DFT results

low-density a-InGaZnO₄ model with ρ = 5.53 g·cm⁻³, O atom (bonded to 1 In, 1 Ga and 1 Zn; 3.73 Å from the defect) at an O vacancy holding one H (charge +1; as H on metal; the missing O was bonded to 3 In and 1 Ga; nearest metals Ga at 1.9 Å, In at 2.3 Å, In at 2.4 Å, In at 2.5 Å and In at 3.0 Å); LAK on r²SCAN geometries (remark: such values missed their lab check; a learned potential made the glass); C_Q (e²qQ/h) of ¹⁷O: 5.12 MHz